DFT results

r²SCAN predicts that the B-Be pair (B_Ga–Be_i) in GaN (gallium mononitride) (charge state 0) (remark: such values missed their lab check, which had only other elements) has a mean initial-state Ga 2p binding energy shift of 2 atoms at 2.8 Å from the defect centre, relative to the pristine crystal of 0.20 eV, an initial-state Ga 2p core-level binding energy shift relative to the pristine crystal for an atom 3.0 Å from the defect center of -0.51 eV, a mean initial-state Ga 2p binding energy shift of 2 atoms at 3.1 Å from the defect centre, relative to the pristine crystal of 0.36 eV, an initial-state Ga 2p core-level binding energy shift relative to the pristine crystal, averaged over 2 atoms at 3.3 Å from the defect center (lower value of 2 inequivalent site types at that distance) of -0.05 eV and a Ga 2p BE(defective) − BE(pristine), initial state only, 2-atom mean for the higher-valued of 2 kinds of site at 3.3 Å from the defect centre of 0.17 eV.